Li$_2$FeV(P$_2$O$_7$)$_2$ (space group P1, #1) by r2SCAN+U -> D$_{calc}$ 3.00 g/cc, ΔE vs. competing phases 0 meV atom⁻¹
Mg$_3$Mn$_2$N$_4$ (space group Cm, #8) by DFT-r2SCAN -> D$_{calc}$ 4.21 g/cc, ΔE vs. competing phases 80 meV atom⁻¹, energy of cohesion 4.17 eV per atom, N(E$_F$) 0.07 per eV per atom
Sr$_2$ZnO$_2$(SeO$_4$) (space group P2$_1$/c, #14) by DFT-r2SCAN -> D$_{calc}$ 4.51 g/cc, ΔE vs. competing phases 36 meV atom⁻¹, energy of cohesion 4.47 eV per atom
NaBa$_2$IrO$_6$ (space group Fm$\bar{3}$m, #225) by DFT-r2SCAN -> D$_{calc}$ 6.86 g/cc, ΔE vs. competing phases -60 meV atom⁻¹, energy of cohesion 4.90 eV per atom, N(E$_F$) 0.59 per eV per atom